the gas-phase dissociative ionization e⁻ + RhCp(CO)(NCMe) → RhCp(NCMe)⁺ (rearranged) + CO + 2 e⁻, NCMe: acetonitrile; PBE0-D3(BJ)//ωB97X-D3(BJ) (remark: not checked against measurements); thermochemical threshold energy at 0 K 7.85 eV
cubic carbon (No. 227), O replacing C at the 90° Lomer dislocation, Burgers vector 1/2⟨110⟩, line along ⟨110⟩, glide plane (001), core structure: 5/7 ring, one defect per 10.1 Å of line; HSE06 on r²SCAN geometries (remark: not checked against measurements; the crystal between the cell's cores is strongly sheared); most stable charge state (at the core, Fermi level at mid-gap) 0.00 e; most stable charge state (in the bulk, Fermi level at mid-gap) 0.00 e; transition level above the bulk valence band (+2/+1, at the core) 0.34 eV; transition level above the bulk valence band (+1/0, at the core) 0.78 eV; transition level above the bulk valence band (0/-1, at the core) 3.31 eV; transition level above the bulk valence band (-1/-2, at the core) 4.00 eV